## cubic diamond (C), Re_C defect
r²SCAN results
shortest Re–C separation, defect charge +1: 1.83 Å
magnitude of the Re displacement from its lattice site for defect charge +1: 0.03 Å
shortest Re–C separation, defect charge 0: 1.84 Å
magnitude of the Re displacement from its lattice site for defect charge 0: 0.02 Å
shortest Re–C separation, defect charge -1: 1.83 Å
magnitude of the Re displacement from its lattice site for defect charge -1: 0.01 Å